Computed values

formula & symmetry & case & functional & remark & surface energy [J/m²] \\
\hline
Ni5Si & Cmmm & (001) surface & r2SCAN meta-GGA & - & 2.47 \\
Hg$_{2}$CuPtPd$_{2}$ & P4mm & (103) slab & r2SCAN meta-GGA & - & 1.13 \\
PdMn$_{3}$ & P6$_{3}$/mmc & (30-31) slab & r2SCAN meta-GGA & - & 1.71 \\
Os$_{3}$HfB & Pm-3m & (211) slab & DFT (PBEsol) & - & 3.32 \\
NaAgSn$_{2}$F$_{10}$·2H$_{2}$O & C2/m & (10-1) slab & r2SCAN meta-GGA & - & 0.09 \\
HgCuBa$_{2}$O$_{4}$ & P4/mmm & (110) slab & r2SCAN meta-GGA & - & 0.68 \\
ε-TaN & P-62m & (21-30) slab & r2SCAN meta-GGA & - & 3.07 \\
W$_{4}$H$_{3}$ & I-43d & (110) slab & r2SCAN meta-GGA & perhaps lowered by a distortion & 0.53 \\
Zr$_{2}$Y$_{2}$O$_{7}$ & P1 & (10-1) slab & r2SCAN meta-GGA & - & 1.27 \\
CsVWO6 & Ima2 & (121) surface & r2SCAN meta-GGA & - & 0.49 \\
MAB phase Mn2AlB2 & Cmmm & (151) surface & r2SCAN meta-GGA & - & 2.27 \\
PdGeO$_{4}$ & Cmmm & (100) slab & r2SCAN meta-GGA & - & 1.19 \\
Ni$_{5}$La$_{12}$Ca$_{3}$N$_{15}$ & P2 & (001) slab & r2SCAN meta-GGA & - & 0.93 \\
Cu$_{7}$Ge$_{8}$Sb$_{5}$S$_{24}$ & P1 & (10-1) slab & r2SCAN+rVV10 & may be polar & 0.44 \\
Cr$_{4}$NiZnTe$_{8}$ & F-43m & (100) slab & r2SCAN meta-GGA & - & 0.47 \\
NbPdBiBaO$_{6}$ & R3 & (2-1-13) slab & r2SCAN meta-GGA & may be polar & 0.74 \\